DFT results

| Formula | System | Functional | Remark | Result |
|---|---|---|---|---|
| a-InGaZnO₄ obtained at a quenching rate of 3 K ps⁻¹ | Ga atom (bonded to 4 O; 3.87 Å from the defect) at interstitial H (charge -1; as a hydroxyl; nearest metals Zn at 2.3 Å, Ga at 2.3 Å, In at 2.5 Å, Ga at 2.8 Å and In at 2.8 Å) | r²SCAN | not checked against measurements; a learned potential made the glass; it may ionize in a larger cell; metals trap two of the electrons, and in HSE06 such forms are almost never as stable as charge +1; without the cell's charged background, about 0.2 eV higher per unit of positive charge; with the core hole its sign may differ | Ga 1s binding energy shift in the initial-state approximation, relative to the Ga mean in the pristine film 0.15 eV; initial-state Ga 1s core-level binding energy shift relative to the same atom in the defect-free structure -0.01 eV |
| α-cristobalite-type SiO₂(101) with a surface fluorine concentration of 4.9 × 10¹⁸ atoms m⁻² | surface Si atom (bonded to F and 3 O, and to N of the adsorbate; 1.2 Å below the adsorbate-free surface's top heavy atom) beside intact adsorbed HNMe2, surface concentration Γ = 0.61 nm⁻² | r²SCAN ΔSCF on r²SCAN+rVV10 geometries | its lab check passed, but had no case like this | Si 2p3/2 BE (vs. E_vac of the adsorbate-free surface, one-point calibration to experiment) 109.68 eV; Si 2p3/2 chemical shift referenced to the substrate's own Si 2p3/2 line -0.10 eV; Si 2p3/2 core-level shift excluding final-state screening, relative to the same line of the substrate 0.04 eV; Si 2p3/2 XPS shift due to final-state effects, measured from the substrate's own peak -0.14 eV |